DFT results

Crystal  Symmetry  Method  Remark  Result  lab value
orthorhombic phosphonitrilic chloride (PNCl2)  #36  r²SCAN+rVV10  -  hole effective mass in the heaviest direction 3.79 m_e; energy separation between the highest and second-highest valence bands at the VBM k-point 0.28 eV; minimum CB to CB+1 separation ΔE_min around the CBM 0.50 eV; smallest separation ΔE_min to the next band for near-edge hole states 0.00 eV; limited electron DOS mass 2.92 m_e  -
orthorhombic ZnGaPS  #31  a calculation of effective masses (r²SCAN on HSE06's structure, without spin-orbit coupling)  or more  hole effective mass in the heaviest direction 50 m_e  -
tetragonal zinc gallate (ZnGa2O4)  #122  DFT-r2SCAN  -  hole effective mass in the heaviest direction 5.62 m_e; energy separation between the highest and second-highest valence bands at the VBM k-point 0.00 eV; minimum CB to CB+1 separation ΔE_min around the CBM 3.63 eV; smallest separation ΔE_min to the next band for near-edge hole states 0.00 eV  -
PbZnO2  P4mm  DFT-r2SCAN  or more  hole effective mass in the heaviest direction 50 m_e  -
trigonal RbLaCd3Se5  #156  r²SCAN+rVV10  -  hole effective mass in the heaviest direction 7.69 m_e; energy separation between the highest and second-highest valence bands at the VBM k-point 0.00 eV; minimum CB to CB+1 separation ΔE_min around the CBM 0.72 eV; smallest separation ΔE_min to the next band for near-edge hole states 0.00 eV; energy separation between the CBM and the opposite-spin conduction band edge 0.00 eV; absolute VBM offset between spin channels 0.00 eV  -
Ca2TiO4  Pmc21  DFT-r2SCAN  -  hole effective mass in the heaviest direction 9.26 m_e; valence-band DOS effective mass 9.69 m_e; energy separation between the highest and second-highest valence bands at the VBM k-point 0.07 eV; smallest separation ΔE_min to the next band for near-edge hole states 0.00 eV; absolute VBM offset between spin channels 0.00 eV  -
cubic thallium bismuth sulfide (TlBiS2)  #227  r²SCAN+rVV10  -  hole effective mass in the heaviest direction 0.19 m_e; energy separation between the highest and second-highest valence bands at the VBM k-point 0.00 eV; minimum CB to CB+1 separation ΔE_min around the CBM 0.00 eV; smallest separation ΔE_min to the next band for near-edge hole states 0.00 eV; maximum electron or hole effective mass over all directions 0.19 m_e  -
hexagonal MgWN2  #194  DFT-r2SCAN  -  hole effective mass in the heaviest direction 1.00 m_e; energy separation between the highest and second-highest valence bands at the VBM k-point 1.32 eV; minimum CB to CB+1 separation ΔE_min around the CBM 0.00 eV; smallest separation ΔE_min to the next band for near-edge hole states 0.77 eV  -
BaPbSe2  R-3m  r²SCAN+rVV10  -  hole effective mass in the heaviest direction 0.69 m_e; energy separation between the highest and second-highest valence bands at the VBM k-point 0.60 eV; minimum CB to CB+1 separation ΔE_min around the CBM 1.15 eV; smallest separation ΔE_min to the next band for near-edge hole states 0.49 eV; energy separation between the CBM and the opposite-spin conduction band edge 0.00 eV; absolute VBM offset between spin channels 0.00 eV  -
tetragonal NaAgBr2  #123  r²SCAN+rVV10  -  hole effective mass in the heaviest direction 1.08 m_e; energy separation between the highest and second-highest valence bands at the VBM k-point 0.09 eV; minimum CB to CB+1 separation ΔE_min around the CBM 3.02 eV; smallest separation ΔE_min to the next band for near-edge hole states 0.00 eV; maximum electron or hole effective mass over all directions 1.08 m_e; heavier of the conduction- and valence-band DOS masses 2.31 m_e  -
tetragonal CsInTe2  #119  r²SCAN+rVV10  -  hole effective mass in the heaviest direction 17.15 m_e; energy separation between the highest and second-highest valence bands at the VBM k-point 1.02 eV; minimum CB to CB+1 separation ΔE_min around the CBM 1.22 eV; smallest separation ΔE_min to the next band for near-edge hole states 0.00 eV  -
rhombohedral NbHTe2  #160  r²SCAN+rVV10  -  hole effective mass in the heaviest direction 1.67 m_e; energy separation between the highest and second-highest valence bands at the VBM k-point 1.44 eV; minimum CB to CB+1 separation ΔE_min around the CBM 0.92 eV; smallest separation ΔE_min to the next band for near-edge hole states 0.17 eV; energy separation between the CBM and the opposite-spin conduction band edge 0.00 eV; absolute VBM offset between spin channels 0.00 eV  -
α-tin selenide  #62  r²SCAN+rVV10  -  hole effective mass in the heaviest direction 0.93 m_e; energy separation between the highest and second-highest valence bands at the VBM k-point 0.51 eV; minimum CB to CB+1 separation ΔE_min around the CBM 0.64 eV; smallest separation ΔE_min to the next band for near-edge hole states 0.00 eV; maximum electron or hole effective mass over all directions 0.93 m_e  hole mass = 0.15 m_e (orthorhombic, distorted NaCl)
BaMn2Sb2  I4/mmm  r²SCAN+rVV10  -  hole effective mass in the heaviest direction 1.96 m_e; energy separation between the highest and second-highest valence bands at the VBM k-point 0.36 eV; minimum CB to CB+1 separation ΔE_min around the CBM 0.02 eV; smallest separation ΔE_min to the next band for near-edge hole states 0.15 eV  -
infinite-layer SrFeO2  P4/mmm  DFT-r2SCAN  or more  hole effective mass in the heaviest direction 50 m_e  -
tetragonal MgHgSe2  #122  r²SCAN+rVV10  -  hole effective mass in the heaviest direction 1.01 m_e; energy separation between the highest and second-highest valence bands at the VBM k-point 0.04 eV; minimum CB to CB+1 separation ΔE_min around the CBM 1.93 eV; smallest separation ΔE_min to the next band for near-edge hole states 0.00 eV  -